First-principles data

PBEsol gives the (010) surface of cotunnite (PbCl2) (Pnma) (4.5 Å film) an electron affinity of 4.0 eV.